{"formula": "Cu2Co(001) surface", "sg": "I4/mmm, tetragonal", "case": "11.0 Å film", "xc": "DFT-LDA", "N(E) within ~0.2 eV of EF [states/eV per atom]": 0.924, "spin polarization ratio near the Fermi energy [%]": -64.27, "highest spin magnetic moment among all atomic sites [Bohr magnetons]": 1.641}